First-principles data

Crystal  Space group  System  Theory  Remark  Result
Zr2Pt7  C2/m  -  EAM (force field)  -  isotropic shear modulus μ (Hill approximation) 34.26 GPa; E_VRH 96.78 GPa; Poisson's ratio (Hill) 0.412; longitudinal wave velocity of the polycrystalline aggregate 3.740 km s⁻¹; aggregate shear-wave velocity VS 1.443 km s⁻¹; Debye temperature derived from elastic moduli 188.2 K
Ga2Al2BAs5  P1  P1 order with 63% unlike pairs  TASK  -  me* 0.32 m₀
Y2ScInAs4  I-4m2  -  r²SCAN  -  ΔHf -1.26 eV atom⁻¹
CdHgZn2S4  Ama2  -  N12  -  V/N 22.0 Å^3/atom
Sn2TiSe5Te  P3m1  -  rev-vdW-DF2  -  ΔHf -0.52 eV atom⁻¹
Ba4PtAu  C2/m  -  PBEsol  -  DOS within ~0.2 eV of EF 0.690 states/eV per atom; isotropic shear modulus μ (Hill approximation) 6.64 GPa; E_VRH 17.21 GPa; Poisson's ratio (Hill) 0.296; longitudinal wave velocity of the polycrystalline aggregate 1.988 km s⁻¹; aggregate shear-wave velocity VS 1.070 km s⁻¹
SnPbAs2  R3m  +2.4% shear strain between [11-20] and [1-100]  LDA  -  calculated bandgap 0.00 eV
ZrSn3S7Te  P3m1  -  LDA  -  DOS within ~0.4 eV of EF 0.173 states/eV per atom
SrMnSb  P4/nmm  at 4.5 GPa  PBEsol  -  DOS within ~0.2 eV of EF 0.932 states/eV per atom; spin polarization ratio near the Fermi energy -72.67 %; isotropic shear modulus μ (Hill approximation) 25.59 GPa; E_VRH 68.22 GPa; elastic tensor component C11 105.5 GPa; elastic tensor component C12 36.96 GPa
Ta6MoW4Rh  Imm2  -  r²SCAN  -  DOS within ~0.4 eV of EF 0.523 states/eV per atom
PuO  R-3m  +2.4% uniaxial strain along [1-100]  TM  doubtful  calculated bandgap 0.00 eV
MgInH5  Immm  -  r²SCAN  -  calculated lowest direct bandgap 3.352 eV
Cs2H2SSe  P-1  at 1.5 GPa  r²SCAN  -  orientationally averaged effective hole mass (harmonic average) 0.867 m₀; median of the energy distribution of optical transitions 8.007 eV
Sr2La2CuAgO8  Amm2  -  PBEsol  -  V/N 13.6 Å^3/atom
Cs2KAsF6  Fm-3m  -  N12-SX  -  V/N 19.9 Å^3/atom
K2Fe2AlGaH12  C2  +3% biaxial strain in the (001) plane, other dimensions held  r²SCAN  -  mean distance to the closest neighbouring atom 1.721 angstrom; shortest bond length from Al to its first coordination sphere 1.800 angstrom; longest Al–neighbour distance in the first coordination sphere 1.811 angstrom
KVCl6  F-43m  -  r²SCAN  doubtful  me* 1.90 m₀
Nb4Pb4BiSb3  I4mm  -  PET-OMat-S (machine-learned potential)  -  bulk modulus K 89 GPa
Cu5Hg  Cmmm  -  r²SCAN  without LO-TO splitting  top zone-centre optical mode 214 cm^-1
Hf2Co6B  Fm-3m  -1.5% biaxial strain in the (001) plane  PBEsol  -  calculated bandgap 0.00 eV
Ta4VTi5  P4/mmm  -  PBEsol  -  lowest Γ-point phonon frequency excluding acoustic modes (imaginary reported as negative) 37.17 cm^-1
PdAuCu3  C2/c  -  r²SCAN+SOC  -  DOS within ~0.2 eV of EF 0.295 states/eV per atom
Hf3Pd  Pm-3n  -  AM05  -  DOS within ~0.2 eV of EF 1.176 states/eV per atom
Pt3O8  R-3  -1% biaxial strain in the (0001) plane  LDA  -  DOS within ~0.4 eV of EF 0.594 states/eV per atom; strain energy per atom 2.024 meV per atom; mean in-plane stress (negative in compression) -3.571 GPa